PET-MAD-S 1.6 (machine-learned potential) gives rhombohedral Na2SnGeCl6 (R3) a compression modulus of 7 GPa.